Calculated properties

SiHOH* → SiOH* + H* on Ru(0001) was studied in harmonic transition-state theory on r²SCAN+rVV10//rev-vdW-DF2 (remark: the same calculation in rev-vdW-DF2 missed its lab check on barriers; no saddle was found on the path), where its log10 of the backward rate constant in s⁻¹ (300 °C, per site at unit coverages) equals 11.4.

the Σ17 (223)[1-10] symmetric tilt grain boundary in CsCl-type NiAl was studied in DFT-r2SCAN (remark: not checked against measurements), where its grain boundary energy equals 1.091 J/m² and its excess volume per area equals 0.31 Å.

Within r²SCAN+rVV10, Ir_3 on single-layer MoS2 (remark: this method missed its lab check; reactions weren't searched for, so a lower one may exist) is found to have an energy of a form that breaks surface bonds, relative to the lowest intact form of -1.06 eV.

polar orthorhombic Hf0.5Zr0.5O2 (space group 29) with cation-site Ca at 3.12% and compensating O vacancies on 1.56% of the O sublattice ((111) epitaxial film, biaxial strain of +2%, alloy modelled by one Zr16Hf15CaO63 SQS, spatially uniform switching via a tetragonal structure) was studied in r²SCAN+rVV10 (remark: this method missed its lab check; the tetragonal structure is no minimum here, so the path may pass by others; real films switch at far lower fields), where its intrinsic coercive field from the path's steepest slope (forward) equals 8.4 MV/cm and its intrinsic coercive field from the path's steepest slope (backward) equals 5.1 MV/cm.

Within CCSD(T)//ωB97X-D3(BJ), gaseous TiCl(NH2)2 (name: diamidochlorotitanium) (remark: not checked against measurements; spin-contaminated) is found to have a vertical electron affinity of 0.17 eV.

Within r²SCAN+rVV10, 12.5 cat.% La + 6.25 cat.% Ge co-doped tetragonal HfO2 (P42/nmc) with compensating O vacancies on 3.12% of O sites (fully relaxed, single Hf26La4Ge2O62 SQS) (remark: the tetragonal cell is distorted, and is tetragonal only on average) is found to have an effective coordination number of La of 7.5, a mean bond length of La of 2.438 Å, an effective coordination number of Hf of 6.5, a mean bond length of Hf of 2.132 Å, an effective coordination number of Ge of 4.0 and a mean bond length of Ge of 1.784 Å.

Within DFT-HSE06, a substitutional manganese impurity at the titanium site (Mn_Ti) in anatase (TiO2) (lowest-energy configuration for each charge state) (remark: an unsure charge correction; the supercell may bias an open shell's anisotropy; not checked against measurements) is found to have a change in formation energy at a hydrostatic volume change of +1.5% (charge -2, Fermi level at the valence band top) of -151 meV, a change in formation energy at +2% biaxial strain in the (001) plane (charge -2, Fermi level at the valence band top) of -362 meV and a change in formation energy at +1% strain under uniaxial stress along [100] (charge -2, Fermi level at the valence band top) of -66 meV.

Within HSE06-D3(BJ)//r²SCAN+rVV10, 1,2,4-triazole adsorbed on amorphous HfO2 with 6.7×10¹⁴ OH/cm² (simulation cell cross-section 1.19 nm²) (remark: not checked against measurements; one patch of a glass that a learned potential made) is found to have a molecular adsorption energy (negative if bound) of -1.51 eV.

Within TASK, near-interface oxygen vacancy in a-Al2O3/a-In3GaZn2O8 (0.4 Å into the a-Al2O3 from interface 1) (remark: one site in one model; one charge is only metastable; the same calculation in HSE06 missed its lab check) is found to have a transition level above valence band of amorphous In3GaZn2O8 (+1/0) of 2.08 eV.

The reaction O(surface) + 2 HCl(g) → 2 Cl(surface) + H2O(g) on initially clean, siloxane-terminated α-quartz SiO2(0001) with 1.4 O/nm² replaced by Cl (2 Cl per O) (1.44 nm^2 surface supercell) was studied in RPA@PBEsol//r²SCAN+rVV10 (remark: not checked against measurements; a rebuilt layer, which a real surface needn't reach), where its mean reaction energy (from zero up to this coverage) equals 0.41 eV.

CH2NH adsorbed on Si-terminated C49-TiSi2(021) (axes a < c < b) was studied in optB88-vdW//rev-vdW-DF2 (remark: the same calculation in rev-vdW-DF2 missed its lab check; the surface itself rearranges), where its adsorption energy (negative if bound) equals -1.91 eV and its formation energy (against CH4(g), NH3(g) and H2(g)) equals 0.43 eV.

surface-bound SiH on the (111) facet of iridium (cell cross-section 1.03 nm^2) was studied in RPBE//rev-vdW-DF2 (remark: lies above a mixture of thinner and denser layers in rev-vdW-DF2), where its mean formation energy per adsorbate (11.6 per nm², against SiH4(g) and H2(g)) equals -0.93 eV and its mean formation energy per adsorbate (13.6 per nm², against SiH4(g) and H2(g)) equals -0.62 eV.

Within r²SCAN+rVV10, tetragonal (P42/nmc) Hf0.5Zr0.5O2:B with B at a cation-site fraction of 12.5% and compensating V_O at an O-site fraction of 3.12% (fully relaxed, single Hf14Zr14B4O62 SQS) (remark: not checked against measurements; the tetragonal cell is distorted, and is tetragonal only on average) is found to have a shortest edge of the pseudocubic cell of 4.961 Å, a middle edge of the pseudocubic cell of 4.998 Å and a longest edge of the pseudocubic cell of 5.253 Å.

near-interface oxygen vacancy in a-HfO2/a-InGaZn4O7 (0.6 Å into the amorphous InGaZn4O7 from interface 1, total charge 0, reaction: the O vacancy + H2 → 2 H on its cations) was studied in r²SCAN+rVV10 + transition-state theory with a kT/h prefactor (remark: one path at one site in one model; the H2 is bound to the site; the products have a lower arrangement; not checked against measurements), where its log10 of the zero-point-corrected reverse rate per second (at 125 °C) equals -3.5 and its log10 of the zero-point-corrected reverse rate per second (at 400 °C) equals 3.4.

Within RPBE+D4, As substituting for Si at the coincidence interface of Si-terminated CoSi2(111) with two sheets of graphene (solute coverage of one atom per 1.10 nm², surface unit cells matched 3:7, relative rotation 10.9°, 0.1% and 0.1% strain on graphene) (remark: the same calculation in r2SCAN missed its lab check; an idealized interface, with no sites tried inside the graphene) is found to have a Rice-Wang change in the work of separation per solute atom (negative if embrittling) (solute on the CoSi2 fracture surface) of 0.05 eV.

inward sulfur diffusion at MoSi2(112) (tetragonal phase, Si-terminated) (1.2 S/nm², most stable surface site → most stable subsurface site within the top 2.15 Å) was studied in RPBE + harmonic transition-state theory on rescaled rev-vdW-DF2 geometries and vibrations (remark: not checked against measurements; rough, as the saddle is mainly a motion of other atoms; the saddle leads to a state with a displaced host atom), where its log10 of the rate constant in s⁻¹ (200 °C) equals -44.7, its log10 of the rate constant in s⁻¹ (300 °C) equals -34.7 and its log10 of the rate constant in s⁻¹ (400 °C) equals -27.7.

Within RPBE molecular dynamics, one impact of a neutral 50 eV Ar atom on bare Cu(111) (incident along the normal, on a line that passes 0.71 Å from Cu at the top and 1.90 Å from Cu at the top, slab at 0 K) (remark: not checked against measurements; one trajectory, not a mean) is found to have a kinetic energy of the reflected Ar of 4.78 eV and a share of its energy that the reflected Ar keeps of 9.6 %.

Within r²SCAN+SOC, La3AlC in Pm-3m (r2SCAN structure) is found to have a ballistic conductance per area (across the (001) plane) of 0.205 ×10¹⁵ S/m², a ballistic conductance per area (across the (110) plane) of 0.201 ×10¹⁵ S/m² and a ballistic conductance per area (across the (111) plane) of 0.204 ×10¹⁵ S/m².

a regular B-N bond near the interface of h-BN on monolayer WSe2 (1.9 Å into the h-BN from interface 1, total charge 0, reaction: among the atoms of B-N + H2, a step that breaks H-H and forms B-H and N-H) was studied in HISS + transition-state theory with a kT/h prefactor (remark: one path at one site in one model; a more direct path may be much lower; may include a change elsewhere in the stack; not checked against measurements), where its log10 of the zero-point-corrected forward rate per second (at 125 °C) equals -10.8, its log10 of the zero-point-corrected forward rate per second (at 400 °C) equals -0.9, its log10 of the zero-point-corrected reverse rate per second (at 125 °C) equals 7.8 and its log10 of the zero-point-corrected reverse rate per second (at 400 °C) equals 10.1.

the gas-phase ion-pair formation e⁻ + P(NH2) → P⁺ + NH2⁻ + e⁻ was studied in ωB97M-V//ωB97X-D3(BJ) (remark: not checked against measurements; a ground state's spin is unsure), where its thermochemical threshold energy at 0 K equals 12.80 eV.

Within PBEsol ΔSCF on r²SCAN geometries, a defect pair of a substitutional antimony impurity at the tin site and an oxygen vacancy (Sb_Sn–V_O) in rutile SnO2 (charge +1, atom: Sb with 5 O at 2.07 to 2.13 Å, part of the defect) (remark: such values missed their lab check, which had only other elements) is found to have a core-level Sb 3d binding-energy shift (relative to Sb on Sn's site at charge +1) of -1.01 eV.

A defect pair of a substitutional phosphorus impurity at the silicon site and a nitrogen interstitial defect (P_Si–N_i) in 4H-SiC in P6_3mc, hexagonal (4H polytype, charge +1, spin 1/2, on the quasi-cubic site of Si, about C1 symmetry, nucleus: P with 4 C at 1.73 to 1.82 Å, part of the defect, 1.73 Å from the atom with the most spin) was studied in DD-PBE0 on HSE06 geometries, where its net spin on the atom (in its Voronoi cell) equals 0.015 electrons.

Within DFT-r2SCAN, an O atom (bonded to 1 In, 1 Ga and 1 Zn; 2.97 Å from the defect) at an O vacancy (charge +2; the missing O was bonded to 1 In and 1 Ga; nearest metals In at 2.4 Å, Ga at 2.5 Å, In at 3.0 Å, Ga at 3.3 Å and Zn at 3.3 Å) in low-density a-InGaZnO4 model with ρ = 4.75 g·cm⁻³ (remark: not checked against measurements; a learned potential made the glass; includes a lasting rearrangement of the glass; without the cell's charged background, about 0.2 eV higher per unit of positive charge; with the core hole its sign may differ) is found to have an initial-state O 1s binding-energy shift (relative to its element's mean in the defect-free film) of 0.45 eV and an initial-state O 1s binding-energy shift (relative to the same atom without the defect) of 0.49 eV.

Within r²SCAN+rVV10, polar orthorhombic (space group No. 29) Hf0.5Zr0.5O2 with Y on 6.25% of cation sites, compensating V_O on 1.56% and uncompensated V_O on 3.12% of O sites (zero stress, single Hf15Zr15Y2O61 SQS, homogeneous polarization switching via the tetragonal phase) (remark: this method missed its lab check; real films switch at far lower fields) is found to have an intrinsic coercive field from the path's steepest slope (forward) of 8.8 MV/cm and an intrinsic coercive field from the path's steepest slope (backward) of 7.2 MV/cm.